Calculations on rhombohedral PdAu [R-3m, no. 166] with HISS yield an average DOS within approximately ±0.2 eV of the Fermi level of 0.358 states/eV per atom and a ⟨vF⟩ of 7.656 10⁵ m/s. With vdW-DF3-opt1, we obtain for Cu3Au-type Pt3In an average DOS within approximately ±0.2 eV of the Fermi level of 0.769 states/eV per atom and a ⟨vF⟩ of 3.969 10⁵ m/s. With PET-OMAD-S (machine-learned potential), we obtain for TiAgInSn [Pmmm] a bulk modulus B of 91 GPa. With GGA-PBEsol, we obtain for rhombohedral V2RhC [R3m, no. 160] an intrinsic resistivity at 300 K of 23.9 μΩ cm. Calculations on orthorhombic RuIr3 [Cmmm, no. 65] with BEEF-vdW yield an average DOS within approximately ±0.2 eV of the Fermi level of 0.968 states/eV per atom and a ⟨vF⟩ of 6.346 10⁵ m/s. Calculations on orthorhombic GeGa2O4 [Ama2, no. 40] ((010) plane strained biaxially by -1%) with r²SCAN yield a lattice parameter a of 8.202 Å, a unit cell dimension b of 9.862 Å, a lattice constant c of 5.027 Å, a density of 4.510 g/cm³, a mean NN distance of 1.832 Å and a minimum first-shell coordination distance d_min of Ga of 1.782 Å. Calculations on RhCo2Al4 [R-3m] with HSE yield an enthalpy of formation of -0.54 eV per atom. With HSE, we obtain for LaCu2InO4 [P-3m1] (-1.5% biaxial strain in the (0001) plane) an εzz (z normal to the (0001) plane) of 1.051 %. With r²SCAN, we obtain for rhombohedral LaCuSi2 [R-3m, no. 166] a volume of 18.9 Å³/atom. Calculations on Ba3Bi4O9 [R32] with r²SCAN yield a directionally averaged hole effective mass (harmonic mean) of 0.728 m₀, a modulus of rigidity (Hill average) of 20.74 GPa, an E_VRH of 51.78 GPa, a Poisson's ratio (Voigt–Reuss–Hill average) of 0.248 and an isotropic aggregate VP of 2.919 km s⁻¹. With SevenNet-l3i5+D3(BJ) (machine-learned potential), we obtain for monoclinic SbScSeSTe [Cm, no. 8] a modulus of rigidity (Hill average) of 15.69 GPa, an E_VRH of 41.32 GPa, a maximum zone-centre vibrational frequency of the computational cell of 270.1 1/cm, a mixing energy relative to SbScSe2Te and SbScS2Te in the Cm structure of 10.70 meV per atom and a Poisson's ratio (Voigt–Reuss–Hill average) of 0.317. Calculations on KTlS [P3m1] with N12 yield an electron effective mass m* of 0.33 m₀. With WC, we obtain for tetragonal PtNi2Si2 [P4/mbm, no. 127] (remark: doubtful: it includes the strain energy of another functional's geometry) an enthalpy of formation of -0.55 eV per atom. With LDA, we obtain for tetragonal AlB2N3 [P-4m2, no. 115] a calculated energy band gap of 2.21 eV. With HSE, we obtain for Rb2TeBr4 [I4/mmm] a calculated Eg^dir of 2.865 eV. Calculations on rhombohedral Li2YO6I [R-3, no. 148] with mBEEF yield an electron effective mass m* of 1.04 m₀.